When thermal atomic layer deposition of Rh on the (111) face of rhodium from (η4-buta-1,3-diene)(η5-cyclopentadienyl)rhodium(I) and then (CH3)3CNH2 (doses: 10 Pa for 2 s then 100 Pa for 10 s, with 5 s purges) is calculated with a mean-field microkinetic model on rev-vdW-DF2 (worse than guessing on published processes) (remark: this model missed its lab check; the precursor already loosens a ligand as it lands; the model has no sink for the precursor's carbon, so any that stays limits growth; no growth of Rh, with solid C favoured; that may be false, as this functional puts deposition too far uphill; not yet steady), the net areal density of Rh atoms added per cycle at 400 °C is 0.0077 atoms/nm².